Q: What does GGA-PBEsol give for LiCaAl [Pnma]?
A: The volume is 22.3 A^3/atom.